First-principles data

compound	space group	system	method	remark	result
chalcopyrite GaAgS2	I-42d	silver-site bismuth, site fraction 1/8	HSE06	doubtful: the cells may differ in a second way, such as a distortion that only some of them made, so their differences needn't come from the stated change	average nearest-neighbor distance at the 4-coordinate dopant site 2.780 Å
hexagonal CuZr6As2(10-10) surface	P-62m	thickness t = 12.8 Å	HSE06	-	N(E) within ~0.2 eV of E_F 0.659 states/eV per atom
tetragonal RhNb14Ta	P4/mmm	neutral niobium monovacancy (site 5 of 5), 32-atom supercell, referenced to the pure elements	PET-OMat-S (machine-learned potential)	-	formation energy E_f 2.97 eV
trigonal MgCa2O3	P-3m1	magnesium-site copper, site fraction 1/4	HSE06	-	substitution energy E_sub 4.56 eV
tetragonal InZnLa6(100) surface	I4/mmm	thickness t = 13.2 Å	PBEsol	-	N(E) within ~0.2 eV of E_F 1.210 states/eV per atom
monoclinic ordered Mg0.25Hg0.75Se0.25Te0.75	Cm	-	PBEsol	-	average volume per atom 32.5 Å³/atom
delafossite CuAlO2	R-3m	Rh substituting for Al, 1 in 7	r²SCAN	-	substitution energy E_sub 5.95 eV
hexagonal Cu2Pd6Ge	P-62m	neutral oxygen at an interstitial site, supercell size: 27 atoms	HSE06	-	N(E) within ~0.4 eV of E_F 0.329 states/eV per atom
orthorhombic V2SrO5	Pmmn	vanadium-site chromium, site fraction 1/8	vdW-DF2	doubtful: it includes the strain energy of another functional's geometry	substitution energy E_sub 1.83 eV
orthorhombic InAg2(010) surface	Pnma	thickness t = 8.4 Å	PBEsol	-	E_vac − E_F 4.28 eV
rhombohedral RuFrF6	R-3m	-	PBEsol	without LO-TO splitting	ω_max(Γ) 637 cm^-1
orthorhombic ordered Sn0.125Ge0.125Si0.75	Pmm2	neutral tin monovacancy, supercell size: 32 atoms	optB86b-vdW	-	largest atomic spin magnetic moment 0.000 μB
hexagonal CrMo2VN4	P-6m2	-	r²SCAN	-	N(E) within ~0.4 eV of E_F 0.471 states/eV per atom
monoclinic Cu9LaSr2	C2/m	copper-site lithium (site 3 of 3), site fraction 1/27	WC	-	N(E) within ~0.4 eV of E_F 0.531 states/eV per atom
tetragonal ordered Hf0.5Ti0.5NiGe2	P4mm	hafnium-site zirconium, site fraction 1/4	HSE06	-	N(E) within ~0.4 eV of E_F 0.447 states/eV per atom
rhombohedral ordered In0.8Ga0.2As0.2Sb0.8(11-20) surface	R3m	thickness t = 9.0 Å	HSE06	-	calculated VBM–CBM gap 1.27 eV
monoclinic Sn2In2AgAu7	C2/m	tin-site bismuth, site fraction 1/4	AM05	doubtful	N(E) within ~0.4 eV of E_F 0.354 states/eV per atom
trigonal ordered Hf0.5Zr0.5Sb0.5As0.5(11-20) surface	P-3m1	thickness t = 9.7 Å	vdW-DF3-opt1	doubtful: it includes the strain energy of another functional's geometry	surface energy σ 1.67 J/m2
3R-InCuO2	-	copper-site molybdenum, site fraction 1/7	r²SCAN	-	net spin magnetisation per cell 4.927 μB
Ba3GeO	Pnma	(100) surface, 11.3 Å film	sX-LDA	-	CBM depth below vacuum 2.02 eV
tetragonal Al2Ru3Ti	P4/mmm	-	AM05	-	N(E) within ~0.4 eV of E_F 0.648 states/eV per atom
Ag2In2S3Te	C2	As substituting for Te, 20% As	HISS	doubtful	calculated largest energy gap near the Fermi level 1.032 eV; calculated E_LUMO − E_HOMO 1.032 eV
tetragonal ZnMg5O6	P4/mmm	zinc-site silver, site fraction 1/4	LDA	doubtful	net spin magnetisation per cell 0.252 μB; largest atomic spin magnetic moment 0.097 μB
orthorhombic Ni2MoSi3	Pmc21	-	LAK	-	N(E) within ~0.4 eV of E_F 0.240 states/eV per atom
trigonal Sc3As2S	P-3m1	-	PET-MAD-S 1.6 (machine-learned potential)	-	average volume per atom 19.6 Å³/atom
FeCo4	I4/m	(110) surface, 8.8 Å film	HSE06	doubtful: it includes the strain energy of another functional's geometry	surface energy σ 2.52 J/m2
BiInSb2Te6	P1	neutral Te vacancy (site 3 of 6), 30-atom cell, from the pure elements	HSE06+D3(BJ)	doubtful: it includes the strain energy of another functional's geometry	formation energy E_f 1.99 eV
orthorhombic ordered Mg0.2Hg0.8S0.2Te0.8	Imm2	neutral sulfur-on-tellurium antisite defect (site 1 of 4), supercell size: 50 atoms	LDA	-	calculated E_LUMO − E_HOMO 0.000 eV
zinc-blende ZnTe	-	zinc-site tantalum, site fraction 1/16	HSE06	doubtful: it includes the strain energy of another functional's geometry	substitution energy E_sub 3.68 eV
NbSe5	-	selenium-site tellurium (next to 1 Nb and 2 Se) in a sheet, site fraction 1/30	r²SCAN	-	N(E) within ~0.4 eV of E_F 0.256 states/eV per atom
ScPtAu	I4mm	-	PET-OMat-S (machine-learned potential)	-	C44 49.64 GPa; Poisson's ratio (Hill) 0.367
Ta2Nb4As3P3	Cm	O substituting for P (next to 5 Nb and 1 Ta), 1 in 9	HSE06	-	N(E) within ~0.4 eV of E_F 0.203 states/eV per atom